According to PBEsol+SOC, an Al1 Co1 La2 O6(11-20) slab (space group R-3, rhombohedral) (thickness t = 5.4 Å) has a maximum atom-resolved spin moment of 1.559 μB and a maximum absolute local orbital moment of 0.132 μB. At the HSE level, the (110) surface of In2SbTe (space group P4/mmm) (12.2 Å film) (remark: doubtful: it includes the strain energy of another functional's geometry) shows an E_surf of 0.24 J m⁻².